Ge2N4Sn in R3m by DFT (PBEsol) → theoretical maximum bandgap in the neighbourhood of the Fermi energy 1.006 eV, theoretical E_LUMO − E_HOMO 1.006 eV
AlAs2GaIn2Sb2 in Pmm2 by DFT (PBEsol) (remark: doubtful) → Debye temperature derived from elastic moduli 246.2 K
As2GaIn3N2 in Fmm2 by PET-OMat-S (machine-learned potential) → volume per atom 20.8 A^3/atom
HfNW in P31m, neutral antisite Hf on the W sublattice, supercell size: 27 atoms, reference: pure elements by SevenNet-0 (machine-learned potential) → formation enthalpy -1.11 eV